Computed values

harmonic transition-state theory on RPBE//rev-vdW-DF2 run on Mo(PF₂)₂(PF₃)₃* → Mo(PF₂)(PF₃)₃* + PF₂* on Mo(110) (remark: the path may not begin at the reactant's pose) finished: log10 of the backward rate constant in s⁻¹ (300 °C, per site at unit coverages) = 4.3